Simulation summary

Formula, Space group, Method, Heat of formation [eV/atom]
Hf4GaSiC2, P-6m2, DFT (r2SCAN), -0.84
BaSr2In, Immm, DFT (r2SCAN), -0.27
Sn4AsTe2S, P2/m, r²SCAN+rVV10, -0.24
Rb2CuPtO4, Amm2, DFT (r2SCAN), -1.04
C18H16O6, P-1, r²SCAN+rVV10, -0.27
Ba2Cu3In, Fmmm, DFT (r2SCAN), -0.08
Ag2ZnGeTe4, I-42m, r²SCAN+rVV10, -0.15
Rb(N2)(N3), Pmmn, r²SCAN+rVV10, -0.15
RbKIn2O2, Cm, DFT (r2SCAN), -1.25
ordered Ta2Ge0.5Si0.5, P4/mcc, DFT (r2SCAN), -0.48
Li6MnFe3(PO4)6, P1, r²SCAN+U, -2.39
Sr5AuP, P2_1/m, DFT (r2SCAN), -0.67
CoNi, Pmmn, DFT (r2SCAN), 0.01
Tl4GaI5, I4, r²SCAN+rVV10, -0.61
Na2AgF4, P2_1/c, DFT (r2SCAN), -2.27
Ga2PoS4, I4/m, DFT (r2SCAN), -0.61